TlFeSe2 in C2/m, at 300 K by r2SCAN+rVV10 => lattice thermal conductivity (a) 0.30 W/(m K), lattice thermal conductivity (b) 1.4 W/(m K), lattice thermal conductivity (c) 0.28 W/(m K)
YNMO in P21/c, evaluated at temperature T = 600 K by r2SCAN+U => lattice thermal conductivity (a) 3.7 W/(m K), lattice thermal conductivity (b) 3.6 W/(m K), lattice thermal conductivity (c) 3.8 W/(m K)
Ba2VSe4 in P21/m, evaluated at temperature T = 600 K by r2SCAN+rVV10 => lattice thermal conductivity (a) 0.51 W/(m K), lattice thermal conductivity (b) 0.57 W/(m K), lattice thermal conductivity (c) 0.61 W/(m K)
Sc2GeBr2 in R-3m, evaluated at temperature T = 600 K by r2SCAN+rVV10 => lattice thermal conductivity (a) 4.3 W/(m K), lattice thermal conductivity (b) 4.3 W/(m K), lattice thermal conductivity (c) 0.52 W/(m K)